DFT results

1. rock salt AlN with Lu on 33.3% of the cation sites, stress-free, one quasi-random Al32Lu16N48 cell: r2SCAN+rVV10 cell volume divided by the number of cation sites 20.33 Å³
2. AlN:La (8.33 cat%), layered hexagonal structure with the layers fixed flat, ε_xx = ε_yy = -2% referred to the wurtzite phase's (0001) plane, one SQS realization, Al44La4N48: r2SCAN+rVV10 cell volume divided by the number of cation sites 22.03 Å³, axial ratio 1.682, mean biaxial stress (tension positive) -22.0 GPa
3. zinc-blende phase of Al0.67Sc0.33N in which magnesium substitution for 18.8% of the cations is compensated by vacancies on 6.25% of the nitrogen sublattice, fully relaxed Al23Sc16Mg9N45 supercell, one special quasi-random structure: r2SCAN+rVV10 cell volume divided by the number of cation sites 24.74 Å³
4. wurtzite GaN with La on 8.33% of the cation sites, (0001) film at 0% biaxial strain, one quasi-random Ga44La4N48 cell, uniform polarization reversal through the layered hexagonal structure: r2SCAN+rVV10 cell volume per cation at the saddle point 24.40 Å³, c/a at the transition state 1.644, calculated energy gap (at the transition state) 1.96 eV